| compound | symmetry | system | theory | ΔE relative to P312 [meV/atom] |
|---|---|---|---|---|
| WSrF6 | Fm-3m, No. 225 | relaxed from I4/m | PET-MAD-S 1.6 (machine-learned potential) | -10.15 |